{"compound": "YScInGa", "space_group": "F-43m", "method": "r2SCAN meta-GGA", "absorption cross section per unit volume of a small sphere in water from 400 to 700 nm [μm²/μm³]": 13, "absorption cross section per unit volume of a small sphere in water from 700 to 1350 nm [μm²/μm³]": 3.8}
{"compound": "Ti4PtC2", "space_group": "Cmcm", "method": "r2SCAN meta-GGA", "CIE 1976 lightness": 73, "a* coordinate in CIELAB color space": 1, "colour coordinate b*": 0.00, "chroma (C*ab)": 1}